{"compound": "heavily O-doped 4H-SiC (P6_3mc) with 6.25% substitution on the Si sublattice (3.0×10²¹ cm⁻³)", "system": "neutral impurity under periodic boundary conditions, cubic-like (k) site surrounded by 4 C, site-symmetry group m (Cs), cell held at the undoped r2SCAN lattice, without spin-orbit coupling", "method": "HSE06 on r2SCAN geometries", "remark": "not checked against measurements; the structure may be peculiar to so small a cell; another form is close in energy, and other methods may prefer it", "shift on doping of the fourth-lowest level into which the conduction band edge splits [eV]": 0.746, "relative spectral weight of the fourth-lowest level of the split CB edge [%]": 11}